First-principles data

According to PBEsol, a (100) slab of InPd$_{2}$SrSi [P4/nmm] (8.7 Å film) has a density of states within about 0.2 eV of the Fermi level of 0.673 states/eV per atom.
According to WC, RhPtCu4 [P4/mmm] has a density of states within about 0.2 eV of the Fermi level of 0.783 states/eV per atom.
At the rVV10 level, a bromine atom occupying a sulfur lattice site (Br$_\text{S}$) (site 3 of 4) in Sn$_{5}$S$_{8}$Se$_{2}$ [P-3m1] (1 in 24) (remark: doubtful) shows a net spin moment of the cell of 0.209 μB and a largest spin moment on one atom of 0.019 μB.
At the r²SCAN+rVV10 level, Bi$_{2}$SSe$_{2}$ [Pnma] shows an energy of formation of -0.46 eV/atom.
According to PBEsol, the (11-20) surface of CrZrCN [R3m] (4.7 Å film) (remark: not the ground state) has a net moment of 0.19 μB/atom.
At the mBEEF level, Al$_{3}$FeSi$_{2}$ [I4cm] shows a density of states within about 0.4 eV of the Fermi level of 0.226 states/eV per atom.
At the r2SCAN level, a fluorine atom occupying an oxygen lattice site (F$_\text{O}$) (site 4 of 4) in Nb$_{5}$Ba$_{2}$O$_{9}$ [P4/mmm] (1 in 18) shows a substitution energy of 1.10 eV.
According to r2SCAN, a (11-20) slab of CuNi$_{3}$Ca$_{2}$Si$_{2}$ [P3m1] (6.0 Å film) has a surface energy of 1.50 J/m2.
At the HSE06 level, a (110) slab of AlMo$_{4}$Nb$_{5}$ [P4/mmm] (9.1 Å film) (remark: doubtful: it includes the strain energy of another functional's geometry) shows a surface energy of 2.65 J/m2.
According to HSE06, the (100) surface of SrLa2S2F4 [I4/mmm] (4.0 Å film) has an ionization energy of 6.21 eV.
At the MACE-MPA-0 (machine-learned potential) level, a (100) slab of ZnNi$_{2}$ScY [Imm2] (10.3 Å film) shows a surface energy of 1.36 J/m2.
According to WC, the (100) surface of CoNi2Al4 [C2/m] (8.8 Å film) (remark: doubtful: it includes the strain energy of another functional's geometry) has a surface energy of 1.77 J/m2.
At the HSE06 level, Al$_{3}$U [Pm-3m] (remark: not the ground state) shows a theoretical band gap of 0.00 eV. Experimentally, it has a band gap of 0 eV (a metal, no gap).
According to r2SCAN, a (10-11) slab of V$_{2}$BaF$_{6}$ [P-31m] (14.3 Å film) (remark: not the ground state) has a net moment of 0.67 μB/atom.
According to r2SCAN, a (110)-oriented film of AlIr$_{2}$W (about 10 Å thick) has a density of states within about 0.2 eV of the Fermi level of 0.599 states/eV per atom.
According to r2SCAN, a neutral missing aluminum atom (V$_\text{Al}$) (site 2 of 3) in Al$_{8}$NiY$_{2}$ [P4/mmm] (33-atom cell) has a density of states within about 0.4 eV of the Fermi level of 0.308 states/eV per atom.
At the HSE06 level, a (100) slab of ZnCo$_{4}$ [I4/m] (8.3 Å film) (remark: doubtful: the cells may be in different spin or electronic states, so their differences needn't come from the stated change) shows a net moment of 1.51 μB/atom.
At the LDA level, a neutral aluminum-on-indium antisite (Al$_\text{In}$) (site 1 of 3) in Al$_{2}$GaIn$_{3}$As$_{6}$ [Cm] (36-atom cell) shows a theoretical widest gap near the Fermi level of 0.273 eV and a theoretical gap between filled and empty levels of 0.273 eV.
According to HSE06, the (100) surface of MgAl2GeN4 [I-42m] (6.8 Å film) has a theoretical band gap of 0.56 eV.
At the r²SCAN+SOC level, ZnAuHf$_{4}$N$_{2}$ [P-6m2] shows a density of states within about 0.2 eV of the Fermi level of 0.396 states/eV per atom.
At the HSEsol level, a (11-20) slab of CsGeSbBr$_{6}$ [P312] (10.8 Å film) shows a theoretical smallest direct gap of 3.163 eV.
At the HSE06 level, Al$_{3}$NiRh$_{2}$ [P4/mmm] shows an elastic constant C33 of 337.5 GPa, an elastic constant C44 of 120.5 GPa, a Poisson's ratio (Hill average) of 0.279, a longitudinal speed of sound in a polycrystal of 6.713 km/s, a transverse speed of sound in a polycrystal of 3.714 km/s and an elastic Debye temperature of 528.6 K.
At the r2SCAN level, a (11-20) slab of Zn$_{3}$HgS$_{3}$Se [R3m] (9.8 Å film) shows an electron affinity of 4.15 eV.
At the r²SCAN+rVV10 level, a platinum atom occupying a palladium lattice site (Pt$_\text{Pd}$) in AgPd$_{2}$Sr$_{2}$ [P4/mbm] (1 in 12) shows a density of states within about 0.4 eV of the Fermi level of 0.421 states/eV per atom.
At the HSE06 level, a 2D sheet of SnGeSe$_{2}$ [P2$_{1}$/m] (2 layers) shows an electron affinity of 3.41 eV.
At the PBEsol level, NiPdP [P4/nmm] shows a theoretical band gap of 0.00 eV.
At the HSE06 level, the (100) surface of RhPt8Pd2 [C2/m] (13.6 Å film) shows a work function of 5.05 eV.
At the PBEsol level, a neutral fluorine interstitial (F$_\text{i}$) in AgKFr$_{2}$F$_{6}$ [Fm-3m] (30-atom cell) shows a density of states within about 0.4 eV of the Fermi level of 0.684 states/eV per atom.
At the r2SCAN level, SnInSb [F-43m] shows a theoretical band gap of 0.00 eV.
According to LDA, a (10-10) slab of Cu$_{2}$Pt$_{3}$ [P-3m1] (9.4 Å film) has a theoretical band gap of 0.00 eV.
According to PBEsol, a (0001)-oriented film of NiBa$_{2}$F$_{6}$ (about 9 Å thick (on the ordered crystal's own axes), with Ca for the outermost Ba) has a largest spin moment on one atom of 1.657 μB.
According to MS-B86bl, tavorite NiLiSO$_{4}$F has a largest spin moment on one atom of 1.724 μB.